First-principles data

Calculations on the reaction BuSH → SBu* + H* (by S-H scission, with the H going to the surface's O; BuSH = butanethiol) on Ru(0001), with a quarter layer of O in hcp hollows (2×2) (1.01 nm² cell) with r2SCAN+rVV10 yield an atoms-in-molecules (AIM) charge of the reacting Ru atom at the transition state of 0.27 e, an atoms-in-molecules (AIM) charge of the reacting O atom at the transition state of -1.05 e, an atoms-in-molecules (AIM) charge of the reacting S atom at the transition state of -0.33 e and an atoms-in-molecules (AIM) charge of the reacting H atom at the transition state of 0.46 e. With PBE0-D3(BJ)//ωB97X-D3(BJ), we obtain for the symmetric cleavage of gas-phase H₂O₂ to give OH + OH (parent molecule: hydrogen peroxide) (remark: not checked against measurements) a D_0 of 1.98 eV. Calculations on the molybdenum–tellurium neutral-atom pair in isolation (lowest-energy state found, with respect to the isolated atoms) with scalar-relativistic PBE0 (remark: not checked against measurements) yield an E_int at R = 1.4 Å of 52.04 eV, an E_int at R = 1.5 Å of 34.44 eV, an E_int at R = 1.6 Å of 21.73 eV, an E_int at R = 1.8 Å of 7.571 eV, an E_int at R = 2 Å of 1.192 eV and an E_int at R = 2.2 Å of -1.498 eV. With LDA, we obtain for polar orthorhombic (Pca21) HfO2 with Gd on 12.5% of the cation sites and Nb on 12.5% of the cation sites (stress-free, one quasi-random Hf24Gd4Nb4O64 cell, uniform polarization reversal with oxygen crossing the cation planes, through Pbcm) (remark: the same calculation in r2SCAN+rVV10 missed its lab check; real films switch at far lower fields) an intrinsic coercive field from the maximum slope of the switching path, forward of 16.8 MV/cm and an intrinsic coercive field from the maximum slope of the switching path, backward of 17.5 MV/cm. With rev-vdW-DF2 on r2SCAN+rVV10 geometries, we obtain for one Au atom on free-standing pristine monolayer 1H-MoS2, at 2% biaxial tension (remark: not checked against measurements) an energy barrier for passing through the monolayer from the landing site of 4.63 eV. Calculations on the reaction Si-H* + SiH(NMe2)3 → Si-SiH(NMe2)2* + HNMe2 (ligand exchange on a hydrogen-ended surface) on Si₀.₅Ge₀.₅(100)(2×1)-H with all dimer atoms singly H-terminated (A = 1.22 nm² per surface cell) with HSE06-D3(BJ)//r2SCAN+rVV10 (remark: not checked against measurements; one random arrangement of the alloy) yield a ΔE‡ (from the adsorbed state) of 1.08 eV, a relative energy of the transition state (zero = separated reactants) of 0.36 eV and a reverse barrier from the adsorbed products of 0.32 eV. With PW6B95-D3(BJ)//ωB97X-D3(BJ), we obtain for the insertion MoO₂Br₂(g) + SiCl₂(g) → MoO₂(SiBrCl₂)Br(g) (remark: the same calculation in ωB97M-V missed its lab check on transition metals' reaction enthalpies; a species has a lower, rearranged form) a ΔH of reaction at 298 K of -106.9 kJ/mol. Calculations on a single N-for-O substitution in an amorphous oxide with cation composition In:Ga:Zn = 1:2:1 (O site originally coordinated by two Ga at 1.85 and 1.86 Å and one In at 2.22 Å) with r2SCAN (remark: a learned potential made the glass; not checked against measurements, and a related check on crystals missed; the RPA puts such levels lower in energy; one site in one model; includes a lasting rearrangement of the glass) yield a (+/-) transition level below the conduction band of 0.71 eV. Calculations on a Ga atom (neighbours O at 1.85, 1.85, 1.90 and 1.90 Å; nearest metal Zn at 2.87 Å; 2.46 Å from the defect) at interstitial H (charge +1; as a hydroxyl; nearest metals Zn at 2.3 Å, Zn at 2.4 Å, Ga at 2.5 Å, Ga at 2.8 Å and In at 3.2 Å) in amorphous InGaZnO4 (cooled at 270 K/ps) with r2SCAN ΔSCF (remark: not checked against measurements; a learned potential made the glass; without the cell's charged background, about 0.2 eV higher per unit of positive charge) yield a Ga 2p BE shift vs. mean Ga BE of the defect-free film of 0.63 eV. Calculations on the point defect As_O in baddeleyite-type hafnium oxide (O site type: 4 × Hf at mean 2.20 Å, spin polarization 0 μB at q = +3 and 1 μB at q = +2, metastable minimum used for q = +2) with HSE06 (remark: it has rearranged away from the named sites; one charge is never the lowest (negative U); from an extrapolated curve; such barriers missed their lab check, and real ones can be far lower) yield an Eb,n (classical, CC diagram, q = +3 before capture) of 0.06 eV. Calculations on dissociation of adsorbed CH₃CH₂CH₂ into CH₃CHCH₂* and H* on Si-terminated NbSi₂(101̄2) with harmonic transition-state theory on optB88-vdW//rev-vdW-DF2 (remark: the same calculation in rev-vdW-DF2 missed its lab check on barriers) yield a decadic logarithm of the forward rate coefficient in s⁻¹ at 200 °C of -1.5, a decadic logarithm of the forward rate coefficient in s⁻¹ at 300 °C of 1.0, a decadic logarithm of the forward rate coefficient in s⁻¹ at 400 °C of 2.8 and a log10 of the reverse reaction rate per site in s⁻¹ at unit coverages and 300 °C of 2.9. With HSE06, we obtain for a nearest-neighbor N_O–Va_Al pair in α-alumina (charge -3, spin 1/2, about C1 symmetry, nucleus: O with 4 Al at 1.83 to 1.97 Å, 2.67 Å from the atom with the most spin) a ¹⁷O isotropic hyperfine coupling constant of -8.73 MHz, a ¹⁷O dipolar hyperfine coupling T (A∥ = a_iso + 2T) of -2.94 MHz, a nuclear quadrupole coupling constant of ¹⁷O of 2.19 MHz, an electric field gradient asymmetry parameter of 0.28, an atomic spin population (Voronoi partitioning) of 0.016 electrons and a local s-channel spin population (PAW-sphere projection) of 0.001 electrons. With a mean-field microkinetic model on optB88-vdW//rev-vdW-DF2 (worse than guessing on published processes), we obtain for three-step thermal ALD of Rh on the Rh(111) surface with sequential [RhCl(CO)₂]2, CH₃CH₂I and H₂ exposures (doses: 10 Pa for 2 s then 100 Pa for 10 s then 100 Pa for 10 s, with 5 s purges) (remark: this model missed its lab check; the model has no sink for the precursor's carbon, so any that stays limits growth; unlimited, CVD-like growth from an endless supply of gas) a net Rh deposition per ALD cycle at 300 °C of 10 atoms/nm² and a net Rh deposition per ALD cycle at 400 °C of 200 atoms/nm². Calculations on a single Mo adatom on W(110) with both in-plane lattice constants reduced by 3% with r2SCAN+rVV10 yield a nearest-neighbor W distance at the saddle point of the minimum-barrier hop of 2.39 Å, a zTS − z_top(clean) for the lowest-barrier hop of 1.92 Å, an atoms-in-molecules (AIM) charge at the saddle point of the minimum-barrier hop of 0.01 e and a size of the adatom's Hirshfeld spin moment at the activated state of the easiest hop of 0.00 μ_B. Calculations on the gas-phase reaction HfCp2Me2 + NH3 → HfCp2Me(NH2) + CH4 with PBE0-D3(BJ) (remark: not checked against measurements; the barrier from the reactants' complex may be much higher) yield a HTS − ΣH(separated reactants) at 298 K, one step of 70.8 kJ/mol and an activation entropy ΔS‡ at 298 K and 1 bar, elementary step, referenced to the isolated reactants of -159 J/(mol K). With optB86b-vdW on r2SCAN geometries, we obtain for the point defect Va_Si (q = 0) in cubic cobalt disilicide (CoSi₂) [Fm3̄m] (element-rich limits at μi = μi(pure element) or where a vacancy formation energy reaches zero, other compounds neglected) (remark: not checked against measurements) a formation energy under Co-rich conditions of 1.54 eV and a formation energy under Si-rich conditions of 2.21 eV. Calculations on (001)-oriented o-Hf₀.₅Zr₀.₅O₂ (Pca2_1) between two shorted LaNiO₃(001) electrodes terminated by LaO planes (8 cation planes thick, ordered alloy, cubic perovskite LaNiO3 strained to fit the film, abrupt single-domain model, polarization counted from cubic fluorite, at the interface that the polarization points away from) with r2SCAN+rVV10 (remark: not checked against measurements; the electrode is strained by up to 6.2%; an electrode reconstructed) yield an areal number density of film Hf to electrode La contacts of 15.1 per nm², a closest Hf(film)···La(electrode) contact of 3.64 Å, a ⟨d⟩ of Hf(film)–La(electrode) contacts of 3.79 Å, an areal number density of film Zr to electrode La contacts of 15.1 per nm², a closest Zr(film)···La(electrode) contact of 3.68 Å and a ⟨d⟩ of Zr(film)–La(electrode) contacts of 3.96 Å. Calculations on Be-substituted GaN (P63mc, Ga-site dopant fraction 2.08%, dopant density 9.2×10²⁰ cm⁻³) (periodic dopants in the neutral charge state, lattice vectors of the r2SCAN-relaxed undoped host, spin-orbit effects omitted) with TASK on r2SCAN geometries (remark: not checked against measurements) yield an rms hole–impurity matrix element times supercell volume at momentum transfer 0.61 Å⁻¹, 0.17 eV from the band edge of 28 eV Å³. Calculations on rock-salt MgO with 4 Ca for Mg in 16 formula units (one quasi-random cell, stress-free, space group P1, pseudocubic axes a ≤ b ≤ c, single domain at 0 K and fixed strain) with LDA (remark: the same calculation in r2SCAN+rVV10 missed its lab check; r2SCAN+rVV10 misses the rise in permittivity seen in real (Be,Mg)O films) yield a smallest eigenvalue of the static dielectric tensor of 12.6, a principal static dielectric constant ε2 (ε1 ≤ ε2 ≤ ε3) of 13.7 and a largest principal component of the total (electronic + ionic) static dielectric tensor of 15.0. Calculations on (2,4-dimethylpentadienyl)(ethylcyclopentadienyl)ruthenium adsorbed on amorphous SiO2 with 4.1 Si-CH3 per nm² (undissociated, 0.69 molecules/nm²) with HSE06-D3//r2SCAN+rVV10 (remark: not checked against measurements; one small patch, and a learned potential made the glass) yield an energy of adsorption, negative when adsorption is favorable of -0.81 eV. Calculations on the gas-phase dissociation OsF4⁺ → OsF3 + F⁺ with ωB97M-V//ωB97X-D3(BJ) (remark: not checked against measurements; a ground state's spin is unsure) yield an energy change on dissociation at 0 K of 10.30 eV. Calculations on monoclinic (P21/c) ZrO₂ with Gd on 6.25% and Si on 3.12% of cation sites and compensating vacancies on 1.56% of O sites (zero external stress, random alloy modelled by one Zr₂₉Gd₂SiO₆₃ SQS) with HSE06 (remark: not checked against measurements; 4f levels left out) yield a computed band-gap energy (counting any defect levels) of 5.42 eV. With optB88-vdW//rev-vdW-DF2, we obtain for the reaction MoHF5* → MoF5* + H* on Mo(110) (remark: the same calculation in rev-vdW-DF2 missed its lab check; the barrier may be too low, as DFT didn't follow the whole path) an intrinsic activation energy of the surface step, from the adsorbed reactant of 0.53 eV. Calculations on AlN (wurtzite), Ga content 16.7% of cation sites (σ = 0, Al₄₀Ga₈N₄₈ SQS (one configuration), lowest path found for P reversal of 48 f.u., no constraint on the path) with HSE06 on r2SCAN+rVV10 geometries (remark: not checked against measurements) yield a ferroelectric switching barrier of 93.2 meV per formula unit.